When Ba₄SrAu₂S₇O (Cm) is calculated with DFT-LDA (remark: doubtful: it includes the strain energy of another functional's geometry), the energy of mixing ΔE_mix (reference states: Ba₄SrAu₂O₈ and Ba₄SrAu₂S₈, both in space group I4/mmm) is 35.80 meV/atom.